[DFT (PBEsol)] hexagonal Pd₄GeSi (P6̄): formation energy per atom = -0.67 eV atom⁻¹